Computed values

Within r2SCAN+rVV10, barium tin sulfide (Ba₃Sn₂S₇) (space group P2₁/c) is found to have a net spin moment of 0.00 μB per atom.
Within r2SCAN+rVV10, a monoclinic ZrO₂(111̄)/monoclinic TaON(111̄) junction is found to have a work of separation (WoS) of 2.83 J m-2, a shortest interatomic distance across the interface of 2.01 angstrom and an interfacial dipole of -0.439 eV.
Within DFT (r2SCAN), pyrochlore Y2Ti2O7 (space group Fd-3m) is found to have a lattice mismatch strain on Si(001) (best symmetry-preserving match) of 7.9 %, an epitaxial strain on Si(001) (best simple symmetry-preserving lattice match) of 7.9 % and a misfit strain for the best simple lattice match to Si(001) of 7.9 %.
Within r2SCAN+rVV10 with HSE06 band edges, Fm-3m Ba2MgWO6(100) on Fm-3m BaO(100) is found to have a valence band offset of Ba₂MgWO₆ with respect to BaO of -0.758 eV and a conduction band offset of Ba₂MgWO₆ with respect to BaO of 0.305 eV.